Computed values

| Compound | Symmetry | Theory | Formation enthalpy [eV atom⁻¹] |
|---|---|---|---|
| GaCrF<sub>5</sub> | C2/c, monoclinic | r²SCAN+U | -2.79 |
| Mn<sub>5</sub>Rh<sub>3</sub> | Cmmm, orthorhombic | r2SCAN | -0.41 |
| CeMnSbO | P4/nmm, tetragonal | r2SCAN | -1.96 |
| Cr<sub>5</sub>RuRh<sub>6</sub> | Immm, orthorhombic | r2SCAN | -0.14 |
| Ta<sub>3</sub>SI<sub>7</sub> | P3m1, trigonal | r²SCAN+rVV10 | -0.66 |
| YPd7Sn2 | I4/mmm | r2SCAN | -0.60 |
| KPb<sub>2</sub>IO<sub>6</sub> | P2<sub>1</sub>/c, monoclinic | r2SCAN | -1.06 |
| ZrTaRu<sub>2</sub> | P4/mmm, tetragonal | r2SCAN | -0.52 |
| VTe<sub>3</sub> | P2<sub>1</sub>/m, monoclinic | r²SCAN+rVV10 | -0.28 |
| LuPtSn | P-62m, hexagonal | r2SCAN | -1.13 |
| C17H23Cl2N3O2Zn | P1 | r²SCAN+rVV10 | -0.24 |
| Li<sub>2</sub>MnGeSe<sub>4</sub> | Pmn2<sub>1</sub>, orthorhombic | r2SCAN | -0.93 |
| Li<sub>3</sub>PaSe<sub>4</sub> | P2/c, monoclinic | r2SCAN | -1.52 |
| Ca3Mg2Al | P4/mmm | r2SCAN | -0.13 |
| In4GaSn | C2/m | r2SCAN | 0.06 |
| HfPdAu | Cmmm | r2SCAN | -0.78 |